Relaxed structures from a DFT study of Hf(CH3OH)(MeCp)2(NH) adsorbed on Hf/N-terminated HfN(100)

They can include metastable forms and reference structures, such as a clean host or a free molecule. Learned potentials proposed many of the starting structures, and made any amorphous part.

A slab (C13H19Hf61N61O), relaxed in rev-vdW-DF2 with the first 60 atoms held:
155
Lattice="13.205 0 0 -6.2141 11.6514 0 0 0 27.5" pbc="T T F"
N 0.01 0 6
Hf 8.166 0.388 6
N 3.117 0.777 6
Hf 11.273 1.165 6
N 6.224 1.554 6
Hf 1.175 1.942 6
N 9.331 2.33 6
Hf 4.282 2.719 6
N -0.767 3.107 6
Hf 7.389 3.495 6
N 2.34 3.884 6
Hf 10.496 4.272 6
N 5.447 4.661 6
Hf 0.398 5.049 6
N 8.554 5.437 6
Hf 3.505 5.826 6
N -1.544 6.214 6
Hf 6.613 6.603 6
N 1.563 6.991 6
Hf -3.485 7.379 6
N 4.671 7.768 6
Hf -0.378 8.156 6
N 7.778 8.544 6
Hf 2.729 8.933 6
N -2.32 9.321 6
Hf 5.836 9.71 6
N 0.787 10.098 6
Hf -4.262 10.486 6
N 3.894 10.875 6
Hf -1.155 11.263 6
Hf 0.01 0 8.265
N 8.166 0.388 8.265
Hf 3.117 0.777 8.265
N 11.273 1.165 8.265
Hf 6.224 1.554 8.265
N 1.175 1.942 8.265
Hf 9.331 2.33 8.265
N 4.282 2.719 8.265
Hf -0.767 3.107 8.265
N 7.389 3.495 8.265
Hf 2.34 3.884 8.265
N 10.496 4.272 8.265
Hf 5.447 4.661 8.265
N 0.398 5.049 8.265
Hf 8.554 5.437 8.265
N 3.505 5.826 8.265
Hf -1.544 6.214 8.265
N 6.613 6.603 8.265
Hf 1.563 6.991 8.265
N -3.485 7.379 8.265
Hf 4.671 7.768 8.265
N -0.378 8.156 8.265
Hf 7.778 8.544 8.265
N 2.729 8.933 8.265
Hf -2.32 9.321 8.265
N 5.836 9.71 8.265
Hf 0.787 10.098 8.265
N -4.262 10.486 8.265
Hf 3.894 10.875 8.265
N -1.155 11.263 8.265
Hf 8.171 0.393 10.524
Hf 11.272 1.163 10.521
Hf 1.185 1.951 10.524
Hf 4.281 2.736 10.537
N -0.758 3.111 10.549
Hf 7.382 3.5 10.532
Hf 10.503 4.275 10.534
Hf 0.42 5.058 10.529
Hf 6.588 6.599 10.527
Hf -3.481 7.38 10.532
Hf -0.37 8.144 10.52
Hf 2.735 8.905 10.518
Hf 5.82 9.684 10.529
Hf -4.262 10.484 10.518
Hf -1.161 11.266 10.521
N 3.115 0.783 10.568
N 6.222 1.557 10.561
N 9.331 2.335 10.564
N 2.345 3.891 10.57
N 5.439 4.67 10.577
N 8.549 5.441 10.57
N -1.534 6.211 10.569
N 1.571 6.99 10.6
N 4.669 7.769 10.57
N 7.772 8.538 10.573
N -2.314 9.319 10.561
N 0.792 10.091 10.571
N 3.889 10.864 10.572
N -6.205 11.645 10.578
Hf 3.506 5.839 10.693
Hf 3.129 0.755 12.716
Hf 6.226 1.532 12.708
Hf 9.337 2.328 12.717
Hf -0.786 3.099 12.689
Hf 8.586 5.444 12.709
Hf -1.54 6.21 12.732
Hf 7.794 8.542 12.716
Hf -2.328 9.325 12.71
Hf 0.779 10.12 12.7
Hf 3.888 10.893 12.714
Hf -6.203 11.645 12.716
N 1.162 1.92 12.806
N 7.413 3.485 12.825
Hf 2.311 3.84 12.795
Hf 5.488 4.63 12.796
N 0.39 5.027 12.814
N 6.646 6.602 12.799
N -0.387 8.19 12.767
N 2.702 8.962 12.769
N 5.846 9.729 12.825
N -4.265 10.482 12.847
N 8.169 0.388 12.857
N 11.276 1.16 12.859
N 4.285 2.687 12.854
N 10.501 4.269 12.871
Hf 1.504 6.988 12.869
N -3.479 7.382 12.872
Hf 4.675 7.809 12.929
N -1.156 11.257 12.856
N 3.502 5.83 12.972
H 6.458 4.027 14.818
H -0.856 7.441 14.937
N 4.511 7.708 15.028
O 2.038 3.648 15.127
H 1.671 8.334 15.12
Hf 3.733 5.886 15.193
H -0.002 3.667 15.307
H 0.755 2.02 15.437
H 2.834 3.218 15.52
C 5.718 4.475 15.502
C -0.056 6.946 15.493
C 1.322 7.354 15.469
C 0.835 3.081 15.712
H 5.028 8.278 15.7
H 4.49 2.661 15.998
H 6.678 6.429 16.019
C 4.747 3.697 16.239
H -1.816 4.553 16.224
C 5.973 5.646 16.285
C -0.258 6.044 16.561
C 1.958 6.718 16.623
H 0.85 3.221 16.8
H -2.395 6.103 16.837
C -1.56 5.386 16.905
H 2.731 7.235 17.202
C 0.952 5.92 17.252
C 4.383 4.406 17.404
C 5.13 5.619 17.415
H -1.548 4.981 17.928
H 2.701 3.263 18.163
H 1.085 5.339 18.164
H 5.057 6.393 18.178
C 3.515 3.912 18.518
H 3.07 4.741 19.084
H 4.117 3.316 19.225

A slab (C13H19Hf61N61O), relaxed in rev-vdW-DF2 with the first 60 atoms held:
155
Lattice="13.205 0 0 -6.2141 11.6514 0 0 0 27.5" pbc="T T F"
N 0.01 0 6
Hf 8.166 0.388 6
N 3.117 0.777 6
Hf 11.273 1.165 6
N 6.224 1.554 6
Hf 1.175 1.942 6
N 9.331 2.33 6
Hf 4.282 2.719 6
N -0.767 3.107 6
Hf 7.389 3.495 6
N 2.34 3.884 6
Hf 10.496 4.272 6
N 5.447 4.661 6
Hf 0.398 5.049 6
N 8.554 5.437 6
Hf 3.505 5.826 6
N -1.544 6.214 6
Hf 6.613 6.603 6
N 1.563 6.991 6
Hf -3.485 7.379 6
N 4.671 7.768 6
Hf -0.378 8.156 6
N 7.778 8.544 6
Hf 2.729 8.933 6
N -2.32 9.321 6
Hf 5.836 9.71 6
N 0.787 10.098 6
Hf -4.262 10.486 6
N 3.894 10.875 6
Hf -1.155 11.263 6
Hf 0.01 0 8.265
N 8.166 0.388 8.265
Hf 3.117 0.777 8.265
N 11.273 1.165 8.265
Hf 6.224 1.554 8.265
N 1.175 1.942 8.265
Hf 9.331 2.33 8.265
N 4.282 2.719 8.265
Hf -0.767 3.107 8.265
N 7.389 3.495 8.265
Hf 2.34 3.884 8.265
N 10.496 4.272 8.265
Hf 5.447 4.661 8.265
N 0.398 5.049 8.265
Hf 8.554 5.437 8.265
N 3.505 5.826 8.265
Hf -1.544 6.214 8.265
N 6.613 6.603 8.265
Hf 1.563 6.991 8.265
N -3.485 7.379 8.265
Hf 4.671 7.768 8.265
N -0.378 8.156 8.265
Hf 7.778 8.544 8.265
N 2.729 8.933 8.265
Hf -2.32 9.321 8.265
N 5.836 9.71 8.265
Hf 0.787 10.098 8.265
N -4.262 10.486 8.265
Hf 3.894 10.875 8.265
N -1.155 11.263 8.265
Hf 8.186 0.366 10.531
Hf 11.265 1.137 10.512
Hf 1.167 1.936 10.517
Hf 4.286 2.715 10.523
Hf 7.385 3.482 10.519
Hf 10.5 4.266 10.52
Hf 0.399 5.051 10.522
Hf 3.521 5.84 10.53
Hf 6.616 6.634 10.54
Hf -3.494 7.4 10.514
Hf -0.394 8.161 10.53
Hf 2.758 8.946 10.536
Hf -4.278 10.466 10.512
Hf -1.165 11.243 10.532
N 3.107 0.768 10.559
N 6.226 1.534 10.562
N 9.332 2.32 10.565
N -0.771 3.095 10.553
N 2.345 3.888 10.566
N 5.456 4.667 10.556
N 8.556 5.441 10.568
N -1.552 6.217 10.566
N 1.567 7.001 10.571
N 4.681 7.78 10.575
N 7.77 8.547 10.624
N -2.336 9.321 10.609
Hf 5.833 9.706 10.629
N 0.792 10.09 10.582
N 3.901 10.868 10.602
N -6.206 11.647 10.562
Hf 3.132 0.79 12.697
Hf 6.222 1.55 12.708
Hf 9.325 2.341 12.704
Hf -0.769 3.13 12.692
Hf 2.338 3.881 12.706
Hf 5.458 4.622 12.696
Hf 8.555 5.405 12.701
Hf -1.538 6.2 12.709
Hf 1.541 6.978 12.706
Hf 0.766 10.086 12.722
N -4.291 10.553 12.719
Hf 0.027 0.044 12.774
N 8.164 0.384 12.849
N 11.281 1.199 12.771
N 1.178 1.958 12.825
N 3.49 5.794 12.809
N 6.642 6.568 12.816
N -3.474 7.307 12.757
Hf 4.676 7.7 12.805
N 2.714 8.918 12.804
N -1.167 11.253 12.843
N 4.285 2.713 12.862
N 7.386 3.482 12.862
N 10.499 4.263 12.856
N 0.401 5.046 12.861
N -0.39 8.151 12.867
Hf -2.362 9.314 12.867
N 5.855 9.714 12.926
Hf 7.872 8.547 12.974
Hf 3.887 10.912 13.028
H 4.037 6.595 14.749
O 0.048 0.084 15.046
C -3.546 9.119 15.028
N 4.274 10.864 15.044
H -2.789 8.316 15.225
H 4.186 0.225 15.265
H 6.751 5.751 15.321
C 8.215 8.627 15.331
Hf 5.734 9.381 15.262
H 8.16 7.529 15.42
H 11.672 1.285 15.536
C 4.385 7.342 15.481
H -5.315 11.4 15.491
H 0.101 2.094 15.617
H 2.666 8.772 15.572
C -0.481 1.181 15.827
H 3.598 11.058 15.786
C -3.376 10.271 15.931
H -1.232 10.462 15.93
C 3.55 8.357 16.048
C -2.13 11.095 16.046
C 6.408 5.929 16.355
C 5.446 7.073 16.423
C 7.725 9.376 16.551
H 5.934 4.997 16.709
C -4.472 10.426 16.748
H -0.416 0.925 16.894
H 7.295 6.104 16.982
H -2.08 11.602 17.021
C 4.132 8.774 17.261
C 5.275 7.968 17.495
H 7.557 8.799 17.468
H -4.505 11.149 17.571
H 3.772 9.572 17.907
H 5.918 8.033 18.369

A slab (C13H19Hf61N61O), relaxed in rev-vdW-DF2 with the first 60 atoms held:
155
Lattice="13.205 0 0 -6.2141 11.6514 0 0 0 27.5" pbc="T T F"
N 0.01 0 6
Hf 8.166 0.388 6
N 3.117 0.777 6
Hf 11.273 1.165 6
N 6.224 1.554 6
Hf 1.175 1.942 6
N 9.331 2.33 6
Hf 4.282 2.719 6
N -0.767 3.107 6
Hf 7.389 3.495 6
N 2.34 3.884 6
Hf 10.496 4.272 6
N 5.447 4.661 6
Hf 0.398 5.049 6
N 8.554 5.437 6
Hf 3.505 5.826 6
N -1.544 6.214 6
Hf 6.613 6.603 6
N 1.563 6.991 6
Hf -3.485 7.379 6
N 4.671 7.768 6
Hf -0.378 8.156 6
N 7.778 8.544 6
Hf 2.729 8.933 6
N -2.32 9.321 6
Hf 5.836 9.71 6
N 0.787 10.098 6
Hf -4.262 10.486 6
N 3.894 10.875 6
Hf -1.155 11.263 6
Hf 0.01 0 8.265
N 8.166 0.388 8.265
Hf 3.117 0.777 8.265
N 11.273 1.165 8.265
Hf 6.224 1.554 8.265
N 1.175 1.942 8.265
Hf 9.331 2.33 8.265
N 4.282 2.719 8.265
Hf -0.767 3.107 8.265
N 7.389 3.495 8.265
Hf 2.34 3.884 8.265
N 10.496 4.272 8.265
Hf 5.447 4.661 8.265
N 0.398 5.049 8.265
Hf 8.554 5.437 8.265
N 3.505 5.826 8.265
Hf -1.544 6.214 8.265
N 6.613 6.603 8.265
Hf 1.563 6.991 8.265
N -3.485 7.379 8.265
Hf 4.671 7.768 8.265
N -0.378 8.156 8.265
Hf 7.778 8.544 8.265
N 2.729 8.933 8.265
Hf -2.32 9.321 8.265
N 5.836 9.71 8.265
Hf 0.787 10.098 8.265
N -4.262 10.486 8.265
Hf 3.894 10.875 8.265
N -1.155 11.263 8.265
Hf 8.179 0.405 10.536
Hf 11.264 1.177 10.528
Hf 1.17 1.942 10.53
Hf 4.282 2.722 10.538
N -0.77 3.109 10.543
Hf 7.408 3.493 10.54
Hf 10.48 4.256 10.544
N 5.459 4.655 10.549
Hf 0.397 5.045 10.53
Hf 3.508 5.823 10.542
Hf 6.62 6.593 10.536
Hf -3.497 7.365 10.542
Hf -0.383 8.16 10.523
Hf 2.724 8.931 10.521
Hf 5.833 9.71 10.527
Hf -4.257 10.482 10.523
Hf -1.155 11.265 10.535
N 0.009 -0.001 10.565
N 3.111 0.776 10.565
N 6.232 1.561 10.559
N 9.328 2.331 10.587
N 2.335 3.882 10.555
N 8.553 5.428 10.579
N -1.547 6.21 10.566
N 1.556 6.991 10.569
N 4.672 7.768 10.559
N 7.775 8.546 10.553
N -2.324 9.315 10.569
N 0.791 10.103 10.574
N 3.894 10.876 10.566
Hf 3.1 0.774 12.722
Hf 6.159 1.473 12.696
Hf -0.739 3.114 12.716
Hf 2.328 3.877 12.71
Hf 5.358 4.706 12.705
Hf -1.529 6.216 12.708
Hf 1.568 6.99 12.726
Hf 4.663 7.784 12.71
Hf 7.767 8.56 12.705
Hf -2.322 9.325 12.723
Hf 0.786 10.083 12.726
Hf 3.894 10.845 12.717
Hf -6.203 11.646 12.711
N 8.16 0.384 12.831
N 11.295 1.145 12.829
N 10.507 4.282 12.831
Hf 8.588 5.519 12.811
N 6.6 6.609 12.827
N -0.374 8.154 12.846
N 1.177 1.933 12.861
Hf 9.455 2.282 12.891
N 4.276 2.716 12.864
N 7.326 3.517 12.899
N 0.399 5.057 12.858
N 3.485 5.837 12.88
N -3.476 7.394 12.866
N 2.722 8.933 12.857
N 5.836 9.709 12.858
N -4.266 10.486 12.852
N -1.166 11.245 12.873
H 7.57 3.351 13.901
H 11.643 2.31 15
N 9.155 2.452 15.046
H -0.2 3.553 15.088
H 6.012 5.4 15.101
O 8.431 5.466 15.113
H 8.653 1.572 15.229
H 7.385 7.268 15.165
H 4.654 4.24 15.398
H -1.773 5.741 15.55
H 9.134 7.379 15.588
H 6.264 2.067 15.69
C -0.902 2.911 15.661
C 8.223 6.763 15.685
C 5.426 4.866 15.88
H -0.274 2.195 16.213
Hf 8.901 3.881 16.44
C -2.039 5.126 16.412
H 4.899 5.645 16.45
C 6.618 2.663 16.534
C -1.713 3.76 16.581
C 6.306 4.025 16.752
H 7.95 6.694 16.752
C 7.422 2.191 17.605
C -2.718 5.586 17.576
H 7.803 1.179 17.724
C 10.944 3.353 17.833
H -3.054 6.602 17.764
C 6.945 4.409 17.969
H 11.032 2.356 18.262
H 6.882 5.389 18.439
C 7.605 3.269 18.506
C 10.37 4.494 18.46
H 9.924 4.526 19.449
H 8.128 3.219 19.455

A slab (C13H19Hf61N61O), relaxed in rev-vdW-DF2 with the first 60 atoms held:
155
Lattice="13.205 0 0 -6.2141 11.6514 0 0 0 27.5" pbc="T T F"
N 0.01 0 6
Hf 8.166 0.388 6
N 3.117 0.777 6
Hf 11.273 1.165 6
N 6.224 1.554 6
Hf 1.175 1.942 6
N 9.331 2.33 6
Hf 4.282 2.719 6
N -0.767 3.107 6
Hf 7.389 3.495 6
N 2.34 3.884 6
Hf 10.496 4.272 6
N 5.447 4.661 6
Hf 0.398 5.049 6
N 8.554 5.437 6
Hf 3.505 5.826 6
N -1.544 6.214 6
Hf 6.613 6.603 6
N 1.563 6.991 6
Hf -3.485 7.379 6
N 4.671 7.768 6
Hf -0.378 8.156 6
N 7.778 8.544 6
Hf 2.729 8.933 6
N -2.32 9.321 6
Hf 5.836 9.71 6
N 0.787 10.098 6
Hf -4.262 10.486 6
N 3.894 10.875 6
Hf -1.155 11.263 6
Hf 0.01 0 8.265
N 8.166 0.388 8.265
Hf 3.117 0.777 8.265
N 11.273 1.165 8.265
Hf 6.224 1.554 8.265
N 1.175 1.942 8.265
Hf 9.331 2.33 8.265
N 4.282 2.719 8.265
Hf -0.767 3.107 8.265
N 7.389 3.495 8.265
Hf 2.34 3.884 8.265
N 10.496 4.272 8.265
Hf 5.447 4.661 8.265
N 0.398 5.049 8.265
Hf 8.554 5.437 8.265
N 3.505 5.826 8.265
Hf -1.544 6.214 8.265
N 6.613 6.603 8.265
Hf 1.563 6.991 8.265
N -3.485 7.379 8.265
Hf 4.671 7.768 8.265
N -0.378 8.156 8.265
Hf 7.778 8.544 8.265
N 2.729 8.933 8.265
Hf -2.32 9.321 8.265
N 5.836 9.71 8.265
Hf 0.787 10.098 8.265
N -4.262 10.486 8.265
Hf 3.894 10.875 8.265
N -1.155 11.263 8.265
Hf 8.163 0.387 10.524
Hf 11.307 1.167 10.534
Hf 4.252 2.712 10.543
Hf 7.374 3.497 10.528
Hf 10.505 4.268 10.53
N 5.434 4.652 10.549
Hf 0.394 5.041 10.525
Hf 3.507 5.817 10.537
Hf 6.602 6.592 10.523
N 1.569 6.993 10.547
Hf -3.486 7.368 10.515
Hf -0.374 8.163 10.519
Hf 2.733 8.945 10.526
Hf 5.85 9.733 10.537
Hf -4.27 10.512 10.505
Hf -1.177 11.274 10.534
N 0.026 0.006 10.636
N 3.1 0.774 10.633
N 6.212 1.553 10.563
Hf 1.169 1.954 10.622
N 9.332 2.329 10.568
N -0.76 3.113 10.593
N 2.332 3.887 10.569
N 8.553 5.431 10.56
N -1.542 6.214 10.564
N 4.674 7.775 10.568
N 7.778 8.543 10.57
N -2.327 9.32 10.567
N 0.778 10.106 10.558
N 3.903 10.889 10.57
Hf 6.214 1.548 12.706
Hf 9.296 2.322 12.705
Hf 5.465 4.661 12.726
Hf 8.548 5.427 12.707
Hf -1.551 6.239 12.707
Hf 1.561 7.03 12.687
Hf 4.669 7.776 12.713
Hf 7.778 8.505 12.71
Hf -2.31 9.3 12.707
Hf 0.79 10.101 12.711
N -4.231 10.347 12.655
Hf 3.887 10.875 12.715
N 11.252 1.165 12.78
N 4.286 2.719 12.812
Hf -0.828 3.143 12.823
N 7.381 3.485 12.842
Hf 2.351 3.955 12.789
N 10.468 4.282 12.848
N 0.389 5.104 12.785
N 3.516 5.854 12.841
N -3.491 7.37 12.844
N 8.16 0.384 12.855
Hf 3.066 0.759 12.925
N 1.147 2.045 12.87
N 6.609 6.603 12.852
N -0.378 8.157 12.861
N 2.736 8.947 12.863
N 5.856 9.724 12.87
N -1.179 11.262 12.865
Hf -6.124 11.642 12.919
N 1.66 0.257 14.632
H 11.522 0.581 15.035
H 11.198 3.29 15.012
H 6.245 3.643 15.068
O 2.147 4.219 15.129
H 5.24 5.161 15.091
Hf 1.063 2.134 15.197
H -4.354 11.044 15.151
H 4.431 1.582 15.318
H 0.637 5.622 15.271
H 2.325 6.285 15.367
C -1.244 2.731 15.571
H 3.062 4.015 15.594
C 12.043 1.286 15.68
C 5.623 4.299 15.7
C 1.645 5.47 15.675
C 4.025 2.252 16.076
C 4.523 3.544 16.384
H 6.309 4.776 16.419
H 6.991 10.514 16.525
C -0.583 3.245 16.742
H 1.631 5.395 16.77
C -0.443 0.944 16.861
C 2.991 1.929 17.01
H -0.491 4.296 17.003
H 2.631 0.916 17.194
C 6.806 11.211 17.359
C -0.114 2.16 17.512
C 3.849 3.982 17.571
H 5.937 10.826 17.919
C 2.932 3.009 17.952
H -5.531 11.176 18.034
H 4.021 4.938 18.068
H 0.433 2.235 18.446
H 2.292 3.065 18.829

A slab (C13H19Hf61N61O), relaxed in rev-vdW-DF2 with the first 60 atoms held:
155
Lattice="13.205 0 0 -6.2141 11.6514 0 0 0 27.5" pbc="T T F"
N 0.01 0 6
Hf 8.166 0.388 6
N 3.117 0.777 6
Hf 11.273 1.165 6
N 6.224 1.554 6
Hf 1.175 1.942 6
N 9.331 2.33 6
Hf 4.282 2.719 6
N -0.767 3.107 6
Hf 7.389 3.495 6
N 2.34 3.884 6
Hf 10.496 4.272 6
N 5.447 4.661 6
Hf 0.398 5.049 6
N 8.554 5.437 6
Hf 3.505 5.826 6
N -1.544 6.214 6
Hf 6.613 6.603 6
N 1.563 6.991 6
Hf -3.485 7.379 6
N 4.671 7.768 6
Hf -0.378 8.156 6
N 7.778 8.544 6
Hf 2.729 8.933 6
N -2.32 9.321 6
Hf 5.836 9.71 6
N 0.787 10.098 6
Hf -4.262 10.486 6
N 3.894 10.875 6
Hf -1.155 11.263 6
Hf 0.01 0 8.265
N 8.166 0.388 8.265
Hf 3.117 0.777 8.265
N 11.273 1.165 8.265
Hf 6.224 1.554 8.265
N 1.175 1.942 8.265
Hf 9.331 2.33 8.265
N 4.282 2.719 8.265
Hf -0.767 3.107 8.265
N 7.389 3.495 8.265
Hf 2.34 3.884 8.265
N 10.496 4.272 8.265
Hf 5.447 4.661 8.265
N 0.398 5.049 8.265
Hf 8.554 5.437 8.265
N 3.505 5.826 8.265
Hf -1.544 6.214 8.265
N 6.613 6.603 8.265
Hf 1.563 6.991 8.265
N -3.485 7.379 8.265
Hf 4.671 7.768 8.265
N -0.378 8.156 8.265
Hf 7.778 8.544 8.265
N 2.729 8.933 8.265
Hf -2.32 9.321 8.265
N 5.836 9.71 8.265
Hf 0.787 10.098 8.265
N -4.262 10.486 8.265
Hf 3.894 10.875 8.265
N -1.155 11.263 8.265
Hf 8.171 0.401 10.518
Hf 11.269 1.162 10.517
Hf 1.186 1.947 10.518
Hf 4.284 2.736 10.538
Hf 7.376 3.509 10.546
Hf 10.507 4.288 10.533
Hf 0.417 5.064 10.515
Hf 6.588 6.602 10.531
Hf -3.472 7.377 10.534
Hf -0.369 8.134 10.506
Hf 2.725 8.893 10.519
Hf 5.816 9.683 10.528
Hf -4.265 10.483 10.517
Hf -1.163 11.273 10.519
N 3.115 0.782 10.553
N 6.226 1.559 10.556
N 9.333 2.344 10.561
N -0.758 3.11 10.554
N 2.341 3.887 10.582
N 5.434 4.673 10.571
N 8.553 5.446 10.577
N -1.529 6.214 10.623
N 1.569 6.987 10.62
N 4.665 7.767 10.569
N 7.775 8.537 10.572
N -2.313 9.321 10.569
N 0.786 10.094 10.575
N 3.881 10.86 10.572
N -6.21 11.644 10.571
Hf 3.499 5.834 10.653
Hf 3.128 0.756 12.697
Hf 6.223 1.546 12.705
Hf 9.327 2.33 12.713
Hf -0.792 3.09 12.686
N 0.406 4.965 12.731
Hf 8.586 5.448 12.718
N -0.392 8.241 12.72
Hf 7.786 8.546 12.713
N 2.683 8.958 12.747
Hf -2.332 9.336 12.712
Hf 0.783 10.129 12.698
Hf 3.888 10.9 12.711
Hf -6.207 11.641 12.705
N 1.159 1.906 12.793
Hf 2.314 3.816 12.808
Hf 5.488 4.632 12.779
Hf -1.495 6.231 12.85
N 6.633 6.607 12.806
N 5.838 9.727 12.825
N 8.17 0.391 12.854
N 11.267 1.16 12.856
N 4.279 2.693 12.861
N 7.409 3.498 12.857
N 10.513 4.282 12.856
N -3.471 7.387 12.871
Hf 4.65 7.827 12.928
N -4.269 10.486 12.855
N -1.155 11.264 12.854
N 3.497 5.83 12.978
Hf 1.443 6.948 12.979
H 6.295 3.957 14.854
C -0.113 6.667 15.036
N 4.438 7.792 15.02
O 1.809 3.613 15.087
H -0.89 7.468 15.107
Hf 3.607 5.989 15.235
H 1.507 8.245 15.219
C 1.321 7.16 15.307
H -1.643 4.008 15.402
H 0.655 1.911 15.517
H 1.177 4.303 15.473
C 5.62 4.508 15.527
H 2.43 1.707 15.593
H 5.053 8.293 15.665
C 1.6 2.39 15.821
H 6.722 6.428 15.846
C -0.295 5.61 16.049
H 4.181 2.895 16.12
H -2.438 5.421 16.078
C -1.539 4.786 16.185
C 5.982 5.715 16.199
C 4.601 3.875 16.324
C 1.81 6.536 16.579
H 1.586 2.605 16.899
C 0.776 5.564 16.916
H -1.587 4.283 17.163
C 5.161 5.849 17.331
C 4.319 4.696 17.433
H 2.191 7.17 17.395
H 0.809 4.907 17.788
H 5.154 6.691 18.021
H 2.729 3.589 18.394
C 3.46 4.376 18.615
H 2.916 5.26 18.978
H 4.089 4.013 19.445
